Crystal & Symmetry & System & Theory & Remark & Result & lab value \\
\hline
Au-Zn compound AuZn & P4/nmm, No. 129 & on the lattice of AuAl & HSEsol & - & calculated band gap 0.00 eV & unstrained AuZn (CsCl type, Pm-3m): band gap = 0 eV (a metal, no gap) \\
Rb$_{2}$NaInF$_{6}$ (rubidium sodium indium fluoride) & I4/m, No. 87 & +1.2% biaxial strain in the (110) plane & DFT (r2SCAN) & doubtful & static permittivity 7.9 & - \\
Ir2CuPtAl4 & C222 & - & DFT (PBEsol) & - & energy of formation -0.78 eV per atom & - \\
Zr-Pd-Au compound Zr$_{4}$PdAu & I422, No. 97 & - & DFT (PBEsol) & - & density of states within about 0.2 eV of the Fermi level 1.037 states/eV per atom; shear modulus (Hill average) 29.06 GPa; Young's modulus (Hill average) 81.38 GPa; elastic constant C11 186.4 GPa; elastic constant C12 123.4 GPa; elastic constant C13 95.93 GPa & - \\
Zr2Tl & I4/mmm & - & MACE-MPA-0 (machine-learned potential) & - & elastic constant C11 90.68 GPa; elastic constant C12 112.1 GPa; elastic constant C13 91.63 GPa; elastic constant C33 158.3 GPa; elastic constant C44 74.10 GPa & - \\
TiMo5Pt2 & P-4m2 & - & DFT (PBEsol) & without LO-TO splitting & top optical phonon 336 cm⁻¹ & - \\
CsNbCl$_{6}$ (cesium niobium chloride) & R$\bar{3}$, No. 148 & - & hybrid DFT (HSE06) & doubtful: two programs disagree under PBEsol & lattice constant a 9.970 Å & - \\
NaInCl$_{4}$ (sodium indium chloride) & I$\bar{4}$, No. 82 & - & DFT (r2SCAN) & - & mean electronic relative permittivity 2.345; long-wavelength refractive index (mean over directions) 1.531; birefringence (extraordinary less ordinary index) -0.019 & - \\
θ-Al2O3 & C2/m & - & hybrid DFT (HSE06) & - & calculated band gap 6.58 eV & band gap = 7.4 eV (θ) \\
MgYCu$_{2}$Si$_{2}$ (magnesium yttrium copper silicide) & P$\bar{3}$m1, No. 164 & - & DFT (r2SCAN) & - & density of states within about 0.2 eV of the Fermi level 0.345 states/eV per atom; Drude plasma energy (mean over directions) 4.973 eV; Drude plasma energy (in the basal plane) 4.759 eV; Drude plasma energy (along c) 5.374 eV; resistivity times mean free path, ρλ (mean over directions) 14.07 10⁻¹⁶ Ω m²; resistivity times mean free path, ρλ (in the basal plane) 15.44 10⁻¹⁶ Ω m² & - \\
CGe & R$\bar{3}$m, No. 166 & +1.5% biaxial strain in the (10-10) plane & hybrid DFT (HSE06) & - & calculated smallest direct gap 2.553 eV & - \\
Cu2HgZrSe2Te2 & Fmm2 & +2% biaxial strain in the (100) plane, other dimensions held & DFT (PBEsol) & - & energy relative to the unstrained cell 8.267 meV/atom; mean in-plane stress, positive in tension 2.405 GPa & - \\
GeInLa$_{2}$Zn$_{2}$ & Amm2, No. 38 & - & TM & - & density of states within about 0.4 eV of the Fermi level 0.631 states/eV per atom & - \\
AlIn$_{3}$N$_{3}$P & P3m1, No. 156 & - & DFT (r2SCAN) & - & lattice constant a 3.560 Å; lattice constant c 11.93 Å; density 5.635 g/cm³; mean distance to the nearest neighbour 2.118 Å & - \\
BaBe2P2 & P-3m1 & - & PET-OMat-S (machine-learned potential) & - & bulk modulus 64 GPa & - \\
InTe-II & - & - & DFT (r2SCAN) & - & density of states within about 0.2 eV of the Fermi level 0.480 states/eV per atom; mean Fermi velocity 9.461 10⁵ m/s & - \\